Simulation summary

We ran HSE06 on r2SCAN geometries on an O atom (bonded to 1 In and 2 Ga; 3.24 Å from the defect) at an O vacancy (charge 0; the missing O was bonded to 1 In and 2 Ga; nearest metals In at 1.8 Å, Ga at 1.8 Å, Ga at 2.7 Å, Ga at 3.0 Å and In at 3.6 Å) in amorphous In-Ga oxide (In:Ga = 2:1) (remark: such values missed their lab check; a learned potential made the glass; the structure isn't a minimum in HSE06; it may ionize in a larger cell) and found that its quadrupole coupling C_Q of ¹⁷O is 5.58 MHz.
We ran HSE06 on r2SCAN geometries on an O atom (of a hydroxyl; neighbours Ga at 1.90 Å (which has 4 O), Ga at 2.05 Å (5 O); H at 0.984 Å; 0.98 Å from the defect) at interstitial H (charge +1; as a hydroxyl; nearest metals Ga at 2.4 Å, Ga at 2.4 Å, Ga at 2.8 Å, Zn at 3.0 Å and Ga at 3.1 Å) in amorphous mixed oxide of indium, gallium and zinc in the atomic proportions 1:4:1 (remark: such values missed their lab check; a learned potential made the glass) and found that its quadrupole coupling C_Q of ¹⁷O is -5.60 MHz and its field-gradient asymmetry η is 0.73.
When an O atom (bonded to 2 Ga and 1 Zn; 3.15 Å from the defect) at interstitial H (charge -1; as a hydroxyl; nearest metals Ga at 2.3 Å, Ga at 2.3 Å, Zn at 3.0 Å, Ga at 3.0 Å and Ga at 3.1 Å) in amorphous Ga-Zn oxide (Ga:Zn = 5:1) is calculated with LAK on r2SCAN geometries (remark: such values missed their lab check; a learned potential made the glass; the structure isn't a minimum in HSE06; metals trap two of the electrons), the quadrupole coupling C_Q of ¹⁷O is 4.86 MHz.
When an O atom (bonded to 3 Ga; to 3 Ga and 1 Zn without the defect; 3.49 Å from the defect) at an O vacancy (charge 0; the missing O was bonded to 3 Ga; nearest metals Ga at 1.6 Å, Ga at 1.7 Å, Zn at 3.4 Å, Zn at 3.4 Å and Ga at 3.5 Å) in amorphous Ga-Zn mixed oxide with a molar Ga-to-Zn ratio of 2:1 is calculated with r²SCAN (remark: such values missed their lab check; a learned potential made the glass; includes a lasting rearrangement of the glass), the quadrupole coupling C_Q of ¹⁷O is 4.75 MHz and the field-gradient asymmetry η is 0.60.
When an O atom (bonded to 1 Ga and 3 Zn; 2.90 Å from the defect) at an O vacancy holding one H (charge +1; as H on metal; the missing O was bonded to 1 Ga and 3 Zn; nearest metals Zn at 1.7 Å, Zn at 2.0 Å, Ga at 2.1 Å, Zn at 2.9 Å and Ga at 3.4 Å) in amorphous Ga-Zn mixed oxide with a molar Ga-to-Zn ratio of 1:1 is calculated with r²SCAN (remark: such values missed their lab check; a learned potential made the glass), the quadrupole coupling C_Q of ¹⁷O is -3.20 MHz and the field-gradient asymmetry η is 0.52.
We ran r²SCAN on an O atom (bonded to 2 In and 2 Zn; 3.64 Å from the defect) at interstitial H (charge -1; as a hydroxyl; nearest metals Zn at 2.3 Å, Zn at 2.4 Å, In at 2.8 Å, Zn at 3.0 Å and In at 3.0 Å) in amorphous In-Zn mixed oxide with a molar In-to-Zn ratio of 1:2 (remark: such values missed their lab check; a learned potential made the glass; it may ionize in a larger cell; metals trap two of the electrons, and in HSE06 such forms are almost never as stable as charge +1; the sign means little, as η is near 1) and found that its quadrupole coupling C_Q of ¹⁷O is -1.98 MHz and its field-gradient asymmetry η is 0.90.
We ran r²SCAN on an O atom (bonded to 2 In and 1 Ga; 3.28 Å from the defect) at an O vacancy (charge 0; the missing O was bonded to 1 In and 2 Ga; nearest metals Ga at 1.3 Å, Ga at 1.8 Å, In at 2.4 Å, Ga at 3.3 Å and Ga at 3.6 Å) in amorphous In-Ga mixed oxide with a molar In-to-Ga ratio of 1:5 (remark: such values missed their lab check; a learned potential made the glass) and found that its quadrupole coupling C_Q of ¹⁷O is 4.51 MHz and its field-gradient asymmetry η is 0.60.
When an O atom (bonded to 3 In and 1 Zn; 3.99 Å from the defect) at an O vacancy with one H 4.3 Å away (charge +1; as H on metal; the missing O was bonded to 3 Ga and 1 Zn; the metals nearest to the vacant site are Ga at 2.1 Å, Zn at 2.2 Å, Ga at 2.4 Å, Ga at 2.5 Å and Ga at 3.1 Å) in low-density amorphous InGaZnO₄ (5.53 g/cm³) is calculated with HSE06 on r2SCAN geometries (remark: such values missed their lab check; a learned potential made the glass; the structure isn't a minimum in HSE06), the quadrupole coupling C_Q of ¹⁷O is -2.86 MHz.
We ran r²SCAN on an O atom (bonded to 3 In and 1 Zn; 3.70 Å from the defect) at an O vacancy (charge 0; the missing O was bonded to 4 In; nearest metals In at 1.4 Å, In at 2.0 Å, In at 2.4 Å, In at 2.8 Å and Zn at 3.7 Å) in amorphous In-Zn mixed oxide with a molar In-to-Zn ratio of 2:1 (remark: such values missed their lab check; a learned potential made the glass) and found that its quadrupole coupling C_Q of ¹⁷O is 1.14 MHz and its field-gradient asymmetry η is 0.47.